| Formula | Space group | Case | Method | Remark | Result |
|---|---|---|---|---|---|
| melt-quenched amorphous InGaZnO$_4$ (quench rate 270 K/ps) | - | O atom (bonded to 3 Ga at 1.80 to 1.99 Å), pristine structure from quench run 4 | DFT-r2SCAN | such values missed their lab check; a learned potential made the glass | C_Q(¹⁷O) 4.45 MHz; quadrupolar asymmetry 0.44 |
| H$_2$S on GaN(0001) where each top Ga atom carries either NH$_2$ (three in four) or NH$_3$ (one in four) | - | undissociated, 0.95 molecules/nm² | r²SCAN+rVV10 | the slab has an unscreened polarization field | net charge of the adsorbed species by Bader partitioning -0.03 e; vacuum energy level shift on adsorption 0.45 eV |
| N_O + H near the interface of amorphous HfO$_2$ on amorphous InGaZn$_4$O$_7$ | - | distance from interface 1 into the amorphous InGaZn$_4$O$_7$: 0.5 Å | HISS | one site in one model; the passivant doesn't stay bonded at the defect; a nearby site is lower; a lower state of another sort isn't counted; includes a wider rearrangement of the stack; its depth differs with its charge; the same calculation in HSE06 missed its lab check | +4/+3 trap level above the valence band edge of amorphous InGaZn$_4$O$_7$ 1.92 eV |
| gas-phase ion-pair formation e⁻ + TaEtCl2 → TaEtCl⁺ (rearranged) + Cl⁻ + e⁻ | - | - | r²SCAN-D4//ωB97X-D3(BJ) | not checked against measurements; a ground state's spin is unsure | 0 K thermochemical threshold energy 8.09 eV |
| CH$_2$CNCH$_2$(ads) → CH$_2$NCCH(ads) + H(ads) on NiSi(111) with mixed Ni/Si termination | - | - | harmonic transition-state theory on optB88-vdW//rev-vdW-DF2 | the same calculation in rev-vdW-DF2 missed its lab check on barriers; the surface itself rearranges | log10 of the rate constant of the forward reaction in s⁻¹ at 200 °C 3.6; log10 of the rate constant of the forward reaction in s⁻¹ at 300 °C 5.3; log10 of the rate constant of the forward reaction in s⁻¹ at 400 °C 6.5 |
| gas-phase dissociation SH(NEtMe)⁻ (in loosely held pieces) → SH + NEtMe⁻ | - | - | ωB97M-V//ωB97X-D3(BJ) | not checked against measurements | reaction energy for dissociation at 0 K 2.10 eV |
| the reaction cyclo[CH2CH2CH2CH2CHCH]* → cyclo[CH2CH2CH2CHCHCH]* + H* on Ru(10-11) | - | - | harmonic transition-state theory on RPBE//rev-vdW-DF2 | - | log10 of the rate constant of the forward reaction in s⁻¹ at 200 °C 9.2; log10 of the rate constant of the forward reaction in s⁻¹ at 300 °C 9.8; log10 of the rate constant of the forward reaction in s⁻¹ at 400 °C 10.3; log10 of the backward rate constant in site⁻¹ s⁻¹ at 300 °C and unit coverages 8.4; base-10 logarithm of the reactive sticking coefficient at 300 °C -4.6 |
| a-SiO$_2$ with an OH site density of 4.1 sites/nm² | - | HfCl4 adsorbed on a full inhibitor layer of butanoic acid (bound by nPrCOOH + OH* → C4H7O2* + H2O; 3.4 per nm²), less one molecule per cell,, 1.45 nm² slab cell, gas phase at 10 Pa | transition-state theory on r²SCAN+rVV10 | not checked against measurements; one patch of a glass that a learned potential made; the slab has a lower form; with estimated vibrations | base-10 logarithm of the equilibrium fractional coverage of the intact adsorbate at 250 °C, without reactions 0.0 |
| MoSi2-type Ti$_2$Pd | I4/mmm, #139 | after r2SCAN structural relaxation | r²SCAN with spin–orbit coupling | - | specific Sharvin conductance, (001) plane 0.574 ×10¹⁵ S/m²; specific Sharvin conductance, (100) plane 0.727 ×10¹⁵ S/m²; specific Sharvin conductance, (110) plane 0.708 ×10¹⁵ S/m²; specific Sharvin conductance, (101) plane 0.709 ×10¹⁵ S/m²; specific Sharvin conductance, (111) plane 0.704 ×10¹⁵ S/m² |
| HfO$_2$ (amorphous, 6.7 surface OH per nm²) | - | N atom (in C8H25HfN4; bonded to H, 2 C and Hf; donating an H bond to O) of reacted Hf(NMe2)4 (turned into C8H25HfN4 (with H from the slab, on Hf and O)), adsorbed at an areal density of 0.84/nm² | HSE06 ΔSCF on r²SCAN+rVV10 geometries | its lab check passed, but had no case like this; one small patch, and a learned potential made the glass; other products may be lower | N 1s core-level binding energy (CLBE, from the surface's pre-adsorption vacuum level, aligned to one measured peak) 404.52 eV |
| pristine Mo(110) | - | HfCl4 adsorbed on a full inhibitor layer of ethanol (bound by EtOH → C2H5O* + ½ H2; 5.9 per nm²), less one molecule per cell,, 1.54 nm² supercell | optB88-vdW//r²SCAN+rVV10 | not checked against measurements; it binds more strongly between the inhibitors; its electronic state is in doubt; the reference layer relaxed to a lower form | molecular adsorption energy, E(surface + molecule) − E(surface) − E(molecule) -0.48 eV |
| TiN | Fm-3m | Co migration by the vacancy mechanism, on N's site, paired with a vacancy of N | optB86b-vdW on r²SCAN geometries | not checked against measurements; activation energies built on it missed their lab check | barrier to long-range 3D migration 2.61 eV; highest saddle-point energy for solute jumps, relative to the most stable solute–vacancy pair 1.08 eV |
| pseudomorphic Pt/Pd(111) | - | 2 ML film | r²SCAN+rVV10 | the program warned about an electronic state; the slab's magnetism may be an artefact | work function Φ 5.85 eV; shortest interfacial bond length to substrate Pd 2.76 Å; mean Bader charge per first-layer atom -0.01 e; layer-resolved Hirshfeld spin moment per atom of the top layer, absolute value 0.20 Bohr magnetons; first moment of the top layer's d-projected DOS relative to E$_F$ -2.37 eV |
| gaseous W(CO)5(NCMe)⁻ | - | doublet, in loosely held pieces, anion of: (acetonitrile)pentacarbonyltungsten | ωB97X-D3(BJ) | - | minimum internuclear distance r$_{min}$(W–C) 1.950 Å; R_W–N 6.792 Å |
| (EtCp)Rh(COD)/CH$_3$CH$_2$I/H$_2$ thermal ALD process for Rh on Rh(111) | - | doses: 10 Pa for 2 s then 100 Pa for 10 s then 100 Pa for 10 s, with 5 s purges, cod: 1,5-cyclooctadiene | a mean-field microkinetic model on r²SCAN+rVV10//rev-vdW-DF2 (worse than guessing on published processes) | this model missed its lab check; the model has no sink for the precursor's carbon, so any that stays limits growth; no sign that the precursor is stable; the slab's lower magnetic state isn't used | maximum ALD window temperature in a 50–400 °C scan 400 °C |
| Si(NHSiH$_3$)$_2$(OH)-NHSiH$_3$ + 2 HF reaction in water (Si–N cleavage, silicon nitride cluster model) | - | 3 additional explicit water molecules, 1 M preassociated etchant, associative pathway | PBE0-D3(BJ)/SMD//B3LYP-D4 | this method missed its lab check; ωB97M-V's Si-N barriers are far below those from measured etch rates | Gibbs free energy barrier at 25 °C (largest rise from the reactants or any preceding minimum) 49.8 kJ/mol; log10 of the pseudo-first-order Eyring rate constant per bond in s⁻¹ at 25 °C and 1 mol/L preassociated etchant 4.1 |